Calculated properties

crystal; system; theory; remark; result
polycrystalline bcc Mo interconnect line with a 1 nm nonconducting liner; trench twice as deep as wide, 295 K, diffuse walls, no grain boundaries; LAK + a Boltzmann-Landauer line model; "not checked against measurements; some of the line model's inputs missed their lab checks"; resistance per length (12 nm wide trench) 491 Ω/μm
polycrystalline CsCl-type IrAl interconnect line with a 1 nm nonconducting liner; trench twice as deep as wide, 295 K, diffuse walls, no grain boundaries; PBEsol + spin-orbit coupling + a Boltzmann-Landauer line model; "not checked against measurements; some of the line model's inputs missed their lab checks; the functionals differ widely on the bulk resistivity"; resistance per length (12 nm wide trench) 1060 Ω/μm
polycrystalline C11b MoSi2 interconnect line with a 1 nm nonconducting liner; trench twice as deep as wide, 295 K, diffuse walls, grain length a third of the conductor's width; PBEsol + a Boltzmann-Landauer line model; "not checked against measurements; some of the line model's inputs missed their lab checks; the grain boundaries' resistance may depend on the cell; the grain boundaries' resistance may not be converged"; resistance per length (12 nm wide trench) 34600 Ω/μm
a polycrystalline fluorite NiSi2 interconnect line with a 1 nm nonconducting liner; trench twice as deep as wide, 295 K, diffuse walls, grain length a third of the conductor's width; LAK + a Boltzmann-Landauer line model; "not checked against measurements; some of the line model's inputs missed their lab checks; the grain boundaries' resistance may not be converged"; resistance per length (12 nm wide trench) 6790 Ω/μm
polycrystalline C11b WSi2 interconnect line with a 2 nm nonconducting liner; trench aspect ratio (depth:width) of 2, 295 K, walls fully diffuse, grain size = linewidth; r²SCAN + a Boltzmann-Landauer line model; "not checked against measurements; some of the line model's inputs missed their lab checks; the grain boundaries' resistance may depend on the cell; the grain boundaries' resistance may not be converged; another form of a grain boundary would change it"; "resistance per length (10 nm wide trench) 34500 Ω/μm; resistance per length (15 nm wide trench) 6820 Ω/μm; resistance per length (20 nm wide trench) 2440 Ω/μm; resistance per length (50 nm wide trench) 130 Ω/μm"
polycrystalline CsCl-type RhAl interconnect line with a 2 nm nonconducting liner; trench aspect ratio (depth:width) of 2, 295 K, walls fully diffuse, grain size = linewidth; LAK + a Boltzmann-Landauer line model; "not checked against measurements; some of the line model's inputs missed their lab checks; the grain boundaries' resistance may not be converged"; "resistance per length (10 nm wide trench) 9280 Ω/μm; resistance per length (15 nm wide trench) 1880 Ω/μm; resistance per length (20 nm wide trench) 686 Ω/μm; resistance per length (50 nm wide trench) 39.4 Ω/μm"